Computed values

crystal, space group, method, remark, result
LiInSeS, I212121, r²SCAN+rVV10, -, hole conductivity effective mass (directional harmonic mean) 0.540 m₀
RbScC2S2O4, P-1, PBEsol, -, hole conductivity effective mass (directional harmonic mean) 1.462 m₀; G_Hill 13.45 GPa; Hill Young's modulus E_H 34.42 GPa; frequency of the highest optical mode at Γ in the computed cell 1440 cm-1; Poisson's ratio (Hill) 0.280; longitudinal wave velocity of the polycrystalline aggregate 4.098 km s⁻¹
Zn2Ge2P2SbAs, P1, mTASK, -, hole conductivity effective mass (directional harmonic mean) 0.172 m₀
Be3Mg5S6Se2, P3m1, AK13, -, hole conductivity effective mass (directional harmonic mean) 0.812 m₀
Br4GaHgSnTl, Cm, r2SCAN, -, hole conductivity effective mass (directional harmonic mean) 0.607 m₀
O6PdPtSr2, P312, rMS-RPBEl, -, hole conductivity effective mass (directional harmonic mean) 2.752 m₀; ΔE_mix vs. P6322 SrPdO3 and P6322 SrPtO3 -1.846 meV per atom
AgAlSe8Tl4, P-42m, HSE06, doubtful, hole conductivity effective mass (directional harmonic mean) 0.328 m₀
NaAgLi2ZrO4, Cm, r²SCAN+D3(BJ)-ATM, doubtful, hole conductivity effective mass (directional harmonic mean) 2.865 m₀
KNaBaSn, F-43m, PBEsol, -, hole conductivity effective mass (directional harmonic mean) 0.469 m₀; G_Hill 10.57 GPa; Hill Young's modulus E_H 26.76 GPa; stiffness matrix element C11 30.54 GPa; stiffness matrix element C12 13.29 GPa
CsO4Rb2Tc, I-4, HSE06, doubtful, hole conductivity effective mass (directional harmonic mean) 8.577 m₀
CdCl2O2Sn2, C2/m, r²SCAN+rVV10, -, hole conductivity effective mass (directional harmonic mean) 1.167 m₀
BiBr2I4InK2, P1, r2SCAN, -, hole conductivity effective mass (directional harmonic mean) 0.240 m₀; frequency of the highest optical mode at Γ in the computed cell 132.9 cm-1; ΔE_mix vs. R3 K2InBiBr6 and R3 K2InBiI6 4.047 meV per atom
Zn4TaNbN6, Cm, r²SCAN+D3(BJ)-ATM, doubtful, hole conductivity effective mass (directional harmonic mean) 1.593 m₀
AuCl2IK4, P2/m, SOGGA, -, hole conductivity effective mass (directional harmonic mean) 1.426 m₀
ordered MgGe0.5Si0.5P2, I-4, PBEsol, -, hole conductivity effective mass (directional harmonic mean) 0.335 m₀; G_Hill 30.94 GPa; Hill Young's modulus E_H 81.16 GPa; stiffness matrix element C11 114.1 GPa; stiffness matrix element C12 52.48 GPa
BiFO2Pb, P2_1/m, PBEsol+D3, doubtful, hole conductivity effective mass (directional harmonic mean) 1.943 m₀
GeIrLiZr, F-43m, PBEsol, -, hole conductivity effective mass (directional harmonic mean) 0.644 m₀; G_Hill 75.10 GPa; Hill Young's modulus E_H 195.2 GPa; stiffness matrix element C11 222.7 GPa; stiffness matrix element C12 131.7 GPa
KLi2P, R3m, r2SCAN, doubtful, hole conductivity effective mass (directional harmonic mean) 0.621 m₀
ordered AlP0.4As0.2Sb0.4, R3m, LDA, -, hole conductivity effective mass (directional harmonic mean) 0.238 m₀
LaYSe3, Pnma, r2SCAN, -, hole conductivity effective mass (directional harmonic mean) 0.456 m₀
LuNb2O8Y, C2, PBEsol, -, hole conductivity effective mass (directional harmonic mean) 1.763 m₀; G_Hill 67.86 GPa; Hill Young's modulus E_H 178.2 GPa; frequency of the highest optical mode at Γ in the computed cell 799.2 cm-1; ΔE_mix vs. C2/c YNbO4 and C2/c LuNbO4 0.919 meV per atom; Poisson's ratio (Hill) 0.313
ordered Mg0.2Hg0.4Zn0.4Se, Imm2, PBEsol, doubtful: the gap is so narrow that the bands may be inverted, hole conductivity effective mass (directional harmonic mean) 0.091 m₀
CaMgO8S2, R-3, r2SCAN, doubtful, hole conductivity effective mass (directional harmonic mean) 3.483 m₀
As2Ba2Mg2O, P6_3/mmc, TASK, -, hole conductivity effective mass (directional harmonic mean) 0.457 m₀
AlAuSe4Si, I-4, r2SCAN, -, hole conductivity effective mass (directional harmonic mean) 0.995 m₀
Na2LaBiS4, P2/m, LDA, -, hole conductivity effective mass (directional harmonic mean) 0.471 m₀
MgSe4SiTl2, I-42m, r2SCAN, -, hole conductivity effective mass (directional harmonic mean) 0.621 m₀
Al4BP5, R3m, PBEsol, -, hole conductivity effective mass (directional harmonic mean) 0.337 m₀
As5Ga6Sb, P3m1, TASK, -, hole conductivity effective mass (directional harmonic mean) 0.182 m₀
AgGa4InSSe4Te3, Cm, mTASK, -, hole conductivity effective mass (directional harmonic mean) 0.782 m₀
Ba2MgSe6SrZn2, C2/m, SOGGA, -, hole conductivity effective mass (directional harmonic mean) 0.492 m₀
In2SiGeS6, Cm, rVV10, doubtful, hole conductivity effective mass (directional harmonic mean) 0.652 m₀